MgCd4Se3S2 [C2]
functional: PBEsol+D3(BJ)
hole mass (harmonic mean over directions): 0.314 m_e